First-principles data

We ran ωB97X-D3(BJ) on gaseous Ti(NMe2)3⁻ (triplet, anion of: tris(dimethylamido)titanium) (remark: a ground state's spin is unsure) and found that its shortest distance from the central titanium atom to a ligand nitrogen atom is 2.000 Å, its longest Ti(center)–N(ligand) distance is 2.007 Å, its smallest nitrogen–titanium–nitrogen angle is 108 deg and its maximum N–Ti–N valence angle is 127 deg.

When copper diffusion by exchange with a vacancy in tungsten silicide (WSi2) (I4/mmm) (replacing tungsten, paired with a vacancy on the W sublattice, rich limits from elemental solids or vacancy formation energy falling to zero, secondary compounds ignored) is calculated with PBEsol on r2SCAN geometries (remark: the same calculation in r2SCAN missed its lab check; may not be converged with the cell's size; an upper bound; diffusion in real samples may be far faster), the Ea for diffusion, equilibrium cv, W-rich is 9.71 eV and the Ea for diffusion, equilibrium cv, Si-rich is 8.37 eV.